Calculated properties

According to DFT (LDA), FeO [Fm-3m] (+1% biaxial strain in the (001) plane) has a total magnetic moment per atom of 1.9 μB/atom.
At the MACE-MPA-0+D3(BJ) (machine-learned potential) level, H2Mg2SiO5 [Imm2] (-1% biaxial strain in the (001) plane) shows an E_strain of 1.071 meV atom⁻¹ and a ⟨σ∥⟩ (tension positive) of -1.481 GPa.
According to DFT-PBE, rhombohedral GeZnTe2 [R-3m] has a ρ_calc of 6.415 g/cm3, an average nearest-neighbor distance ⟨dNN⟩ of 2.923 Å, an a-axis length of 4.173 Å, a c of 20.25 Å and a ⟨d⟩ from the Ge site to its 6 NNs of 2.979 Å.
At the DFT-PBEsol level, cubic PbAg2 [Fm-3m] shows a volume per atom of 24 Å³/atom.
At the WC level, monoclinic VFeSi2 [P21] shows a density of states within about 0.2 eV of the Fermi energy of 0.824 states/eV per atom.
According to rev-vdW-DF2, rhombohedral SnMnCl6 [R3] (under biaxial strain of +3% in the (0001) plane, other dimensions fixed) (remark: doubtful) has a mh* (harmonic average over directions) of 5.186 m_0.
At the DFT-PBE level, trigonal Li4CSe6O [P31m] shows a volume per atom of 19 Å³/atom.
At the DFT-PBE level, ScGa2BP4 [Pm] shows a computed energy band gap of 0.7 eV.